DFT results

Within HSE06+D3(BJ), neutral Hᵢ in Sn₂GeS₂Se₄ (space group P3m1) (supercell size: 36 atoms, reference: pure elements) (remark: doubtful: it includes the strain energy of another functional's geometry) is found to have a ΔEf of -0.07 eV. Within PET-OMat-S (machine-learned potential), neutral Siᵢ in SnSi₃C₂Ge₂ (space group Fmm2) (supercell size: 32 atoms, reference: pure elements) is found to have a ΔEf of 1.59 eV. Within SOGGA, neutral V_S (site 3 of 5) in Zn₃Cd₄S₅Te₂ (space group R3m) (supercell size: 42 atoms, reference: pure elements) (remark: doubtful: it includes the strain energy of another functional's geometry) is found to have a ΔEf of 2.74 eV. A neutral Sr vacancy in SrRh2P2 (space group P3221) (30-atom cell, from the pure elements) was studied in r2SCAN+D3(BJ)-ATM, where its ΔEf equals 4.19 eV. Within HSE06, neutral V_P (site 3 of 3) in In₅N₂P₃ (space group Cm) (supercell size: 30 atoms, reference: pure elements) (remark: doubtful: it includes the strain energy of another functional's geometry) is found to have a ΔEf of 2.22 eV. Neutral V_Sb in CdRaSbF (space group P4/nmm) (supercell size: 32 atoms, reference: pure elements) was studied in r2SCAN+rVV10 (remark: doubtful), where its ΔEf equals 1.93 eV. Neutral V_Se (site 1 of 4) in LaKGeSe₄ (space group P2₁) (supercell size: 28 atoms, reference: pure elements) was studied in vdW-DF-C09 (remark: doubtful: it includes the strain energy of another functional's geometry), where its ΔEf equals 1.66 eV. Neutral V_Ni (site 2 of 2) in Ni₆PtCo (space group P-6m2) (supercell size: 24 atoms, reference: pure elements) was studied in LDA (remark: doubtful: it includes the strain energy of another functional's geometry), where its ΔEf equals 2.06 eV. Within HSE06, neutral Sb_As (next to 1 Al and 3 Ga) in Al₂Ga₂AsSb₃ (space group Pm) (supercell size: 32 atoms, reference: pure elements) (remark: doubtful: it includes the strain energy of another functional's geometry) is found to have a ΔEf of 0.37 eV. Neutral V_Te (next to 3 In and 3 Y) in In₃YTe₄ (space group R-3m) (supercell size: 32 atoms, reference: pure elements) was studied in LDA (remark: doubtful: it includes the strain energy of another functional's geometry), where its ΔEf equals 2.91 eV. A neutral As-on-Zr antisite in ZrTiAs2 (space group R3m) (28-atom cell, from the pure elements) was studied in GAM (remark: doubtful: it includes the strain energy of another functional's geometry), where its ΔEf equals 2.32 eV. Neutral V_Si (5-fold site) in Cu₄CaSi₃ (space group P4/mmm) (supercell size: 32 atoms, reference: pure elements) was studied in r2SCAN+D3(BJ), where its ΔEf equals 2.12 eV. Within PBEsol, neutral Mg_Co in Al₃CoMg₂ (space group P6₃/mmc) (supercell size: 36 atoms, reference: pure elements) is found to have a ΔEf of 1.47 eV. Neutral Se_Te (site 1 of 4) in ZrHfSe₂Te₂ (space group Pm) (supercell size: 24 atoms, reference: pure elements) was studied in vdW-DF-cx (remark: doubtful: it includes the strain energy of another functional's geometry), where its ΔEf equals -0.73 eV. Neutral Mgᵢ in RuSc₂MgC (space group P4/mmm) (supercell size: 30 atoms, reference: pure elements) was studied in HSE06 (remark: doubtful: it includes the strain energy of another functional's geometry), where its ΔEf equals 6.42 eV. Within PET-OMat-S (machine-learned potential), neutral Hᵢ in Al₅RhLa (space group P4/mmm) (supercell size: 28 atoms, reference: pure elements) is found to have a ΔEf of -0.03 eV. Within r2SCAN+SOC, a neutral As-on-Al antisite (site 5 of 5) in InAl5As5Sb (space group Pm) (24-atom cell, from the pure elements) (remark: doubtful: it includes the strain energy of another functional's geometry) is found to have a ΔEf of 2.51 eV. Within PET-MAD-S 1.6 (machine-learned potential), neutral V_Sb in Mg₂CaAsSb (space group P3m1) (supercell size: 45 atoms, reference: pure elements) is found to have a ΔEf of 2.87 eV. Neutral V_O (next to 1 Al, 1 Mn and 1 W) in WMnAl₂O₈ (space group Cmmm) (supercell size: 48 atoms, reference: pure elements) was studied in HSE06 (remark: doubtful: it includes the strain energy of another functional's geometry), where its ΔEf equals 2.33 eV. Within r2SCAN+SOC, neutral V_In (site 2 of 4) in Bi₂SnIn₉ (space group P4/mmm) (supercell size: 24 atoms, reference: pure elements) (remark: doubtful: it includes the strain energy of another functional's geometry) is found to have a ΔEf of 0.08 eV. Within PBEsol, neutral V_Mg in Sn₂Ir₂Mg (space group Pmmn) (supercell size: 30 atoms, reference: pure elements) is found to have a ΔEf of 2.43 eV. Neutral V_Sn (next to 2 Sn) in Sn₃AuSr₃ (space group P-1) (supercell size: 28 atoms, reference: pure elements) was studied in HSE06 (remark: doubtful: it includes the strain energy of another functional's geometry), where its ΔEf equals 1.87 eV. Neutral Nᵢ in Sn₃IrCa₃ (space group P-1) (supercell size: 28 atoms, reference: pure elements) was studied in LDA (remark: doubtful: it includes the strain energy of another functional's geometry), where its ΔEf equals -0.66 eV. Neutral Cuᵢ in IrAgCs₂Cl₆ (space group Fm-3m) (supercell size: 30 atoms, reference: pure elements) was studied in r2SCAN (remark: doubtful: it includes the strain energy of another functional's geometry), where its ΔEf equals 2.10 eV.